Calculated properties

## Pd-Au-Ag-In compound Pd2Au3AgIn3 (P-62m)
r2SCAN+rVV10 results
remark: doubtful
near-Fermi-level density of states (DOS, window half-width ≈ 0.2 eV): 0.320 states/eV per atom

## Pd-Co compound Pd4Co5 (I4/mmm)
SOGGA results
near-Fermi-level density of states (DOS, window half-width ≈ 0.2 eV): 0.929 states/eV per atom
spin polarization P close to the Fermi level: -69.90 %
highest spin moment of any atom: 1.849 Bohr magnetons

## ZrIr2Si (zirconium iridium silicide) (Cmcm)
GGA-PBEsol results
near-Fermi-level density of states (DOS, window half-width ≈ 0.2 eV): 0.576 states/eV per atom

## Pt-In compound Pt7In3 (C2/m)
r2SCAN-L results
near-Fermi-level density of states (DOS, window half-width ≈ 0.2 eV): 0.525 states/eV per atom

## ordered Ta0.625Nb0.375 (Im-3m)
LDA results
remark: doubtful
near-Fermi-level density of states (DOS, window half-width ≈ 0.2 eV): 1.483 states/eV per atom

## WPd2NiGe2 (tungsten palladium nickel germanide) (P-4m2), at a pressure of 3 GPa
r²SCAN results
near-Fermi-level density of states (DOS, window half-width ≈ 0.2 eV): 0.958 states/eV per atom

## Ag4AlSnSb2 (silver aluminum tin antimonide) (P-4m2), fixed Ag4InSnSb2 cell
rMS-RPBEl results
near-Fermi-level density of states (DOS, window half-width ≈ 0.2 eV): 0.329 states/eV per atom

## NbMoSnC (P-3m1)
MS0 results
near-Fermi-level density of states (DOS, window half-width ≈ 0.2 eV): 0.531 states/eV per atom

## SrAuAs (strontium gold arsenide) (P-6m2), +2.4% equibiaxial strain in (0001), other strain components zero
r²SCAN results
near-Fermi-level density of states (DOS, window half-width ≈ 0.2 eV): 0.151 states/eV per atom
mean Fermi velocity ⟨vF⟩: 3.777 10⁵ m/s
strain-induced change in total energy: 16.24 meV/atom
mean in-plane stress (negative in compression): 4.160 GPa

## CuO (copper oxide) (Cmce)
GGA-PBEsol results
near-Fermi-level density of states (DOS, window half-width ≈ 0.2 eV): 0.759 states/eV per atom

## V6CrMn (Cmmm), at 5 GPa
optB86b-vdW results
near-Fermi-level density of states (DOS, window half-width ≈ 0.2 eV): 1.205 states/eV per atom

## Ca-Au-In compound Ca5Au4In (P4/mmm)
WC results
near-Fermi-level density of states (DOS, window half-width ≈ 0.2 eV): 0.664 states/eV per atom

## Fe-Pd-Pt compound Fe2PdPt6 (C2/m)
HISS results
near-Fermi-level density of states (DOS, window half-width ≈ 0.2 eV): 0.395 states/eV per atom
spin polarization P close to the Fermi level: -42.12 %
highest spin moment of any atom: 3.794 Bohr magnetons

## Ti-W compound Ti2W7 (P-3m1), +3.6% [1-100] uniaxial strain
SCAN results
near-Fermi-level density of states (DOS, window half-width ≈ 0.2 eV): 0.625 states/eV per atom

## Ru-Co-Ag-Al compound Ru2CoAgAl6 (Amm2)
r²SCAN results
near-Fermi-level density of states (DOS, window half-width ≈ 0.2 eV): 0.354 states/eV per atom

## ordered HfIrCoIn0.5Ga0.5 (P-4m2), +2% equibiaxial strain in (001), other strain components zero
GGA-PBEsol results
near-Fermi-level density of states (DOS, window half-width ≈ 0.2 eV): 0.617 states/eV per atom
strain-induced change in total energy: 16.22 meV/atom
mean in-plane stress (negative in compression): 8.311 GPa

## Pd-Zn compound Pd5Zn3 (Cmmm)
GGA-PBEsol results
near-Fermi-level density of states (DOS, window half-width ≈ 0.2 eV): 0.364 states/eV per atom

## Ti-Co-Al compound Ti3Co5Al2 (P4/mmm), under biaxial strain of +2.4% in the (001) plane
WC results
near-Fermi-level density of states (DOS, window half-width ≈ 0.2 eV): 0.848 states/eV per atom
spin polarization P close to the Fermi level: 0.56 %
highest spin moment of any atom: 0.080 Bohr magnetons

## ZrSi (zirconium silicide) (Cmmm), fixed TaSi cell
LDA results
near-Fermi-level density of states (DOS, window half-width ≈ 0.2 eV): 0.494 states/eV per atom
mean Fermi velocity ⟨vF⟩: 4.758 10⁵ m/s

## Ag7Bi3 (C2/m), on the lattice of Ag7In3
GGA-PBEsol results
near-Fermi-level density of states (DOS, window half-width ≈ 0.2 eV): 0.301 states/eV per atom

## V-Pd compound VPd5 (Cmmm), under biaxial strain of -2.4% in the (100) plane
SOGGA results
near-Fermi-level density of states (DOS, window half-width ≈ 0.2 eV): 0.981 states/eV per atom
spin polarization P close to the Fermi level: 8.78 %
highest spin moment of any atom: 0.179 Bohr magnetons
strain-induced change in total energy: 13.55 meV/atom
mean in-plane stress (negative in compression): -6.827 GPa

## CsCl-type MnPd, under biaxial strain of -1.2% in the (001) plane
r²SCAN results
remark: not the ground state
near-Fermi-level density of states (DOS, window half-width ≈ 0.2 eV): 0.451 states/eV per atom
mean Fermi velocity ⟨vF⟩: 5.757 10⁵ m/s
spin polarization P close to the Fermi level: -37.98 %
highest spin moment of any atom: 4.257 Bohr magnetons
orbital part of the moment on the most strongly magnetic element: 0.000 Bohr magnetons
mean in-plane stress (negative in compression): 1.598 GPa
expt.: unstrained MnPd (CuAuI type, P4/mmm): ordered moment = 4.4 μB (for Mn, 298 K, neutron diffraction)

## YCo (Cmcm), -3% uniaxial strain along [100]
HSEsol results
near-Fermi-level density of states (DOS, window half-width ≈ 0.2 eV): 0.469 states/eV per atom
mean Fermi velocity ⟨vF⟩: 4.237 10⁵ m/s

## HfMoCN (P3m1), fixed NbMoCN cell
GGA-PBEsol results
near-Fermi-level density of states (DOS, window half-width ≈ 0.2 eV): 0.344 states/eV per atom